{"compound": "Al substituting for Ni at the coincidence interface of NiAl(110) with O-terminated α-quartz SiO2(0001)", "system": "most stable site, one antisite atom per 1.74 nm², matched at 15:8 surface cells, rotated by 30°, SiO2 strained by 2.9% and 0.8%", "method": "r²SCAN", "remark": "an idealized interface, with no sites tried inside the SiO2; the partner has distorted", "Al antisite to nearest Ni separation [Å]": 2.41, "nearest-neighbour Al-Al distance of the antisite atom [Å]": 2.67, "Bader charge of the antisite Al atom [e]": 1.56, "Voronoi volume at the Al antisite site [Å³]": 16.1}